First-principles data

crystal, symmetry, case, theory, work function [eV]
Pt5Al (10-10), #189, 16.6-Å-thick slab, WC, 5.3
Ta3W2Ru, P4/mmm, "(110) surface, 9.0 Å film", HSE06, 4.7
TaTi2C3, P-3m1, "(10-10) surface, 10.7 Å film", HSEsol, 4.2
Ta2VMo3 (101), #123, 9.0-Å-thick slab, r2SCAN+SOC, 3.8